Calculated properties

KReO4 (I41/amd, #141) was studied in DD-r²SCANH with spin-orbit coupling, where its smallest vertical gap relative to the band gap Eg, both from DD-r2SCANH equals 0.00 eV.